First-principles data

PET-MAD-S 1.6 (machine-learned potential) gives Zr4S4SeTe3 (R3m, rhombohedral) a c44 of 18.93 GPa, a VRH Poisson's ratio of 0.252, a longitudinal acoustic velocity (polycrystalline average) of 3.770 km s⁻¹, an aggregate shear-wave velocity VS of 2.171 km s⁻¹ and a Debye temperature from elastic constants of 236.7 K.